formula; symmetry; method; bulk modulus [GPa]
Zn4S3Se; P3m1; PBEsol; 75